Computed values

BaSrHfGeO6 [F-43m]
functional: SCAN
mean electron effective mass: 0.43 m_e